Simulation summary

Ag10Pd7Cu (P-1) (small pair separation) was studied in DFT-r2SCAN, where its minimum distance between the two copper atoms equals 2.851 Å. Within DFT-PBEsol, Au3Pd22Cu2Y9 (P1) (small pair separation) is found to have a minimum distance between the two copper atoms of 2.487 Å. Within DFT-r2SCAN, Ag9Cu2Ti16 (C2/m) (far configuration) is found to have a minimum distance between the two copper atoms of 4.875 Å. Within DFT-PBEsol, Pb4CuMg7 (Imm2) (small pair separation) is found to have a minimum distance between the two copper atoms of 4.283 Å.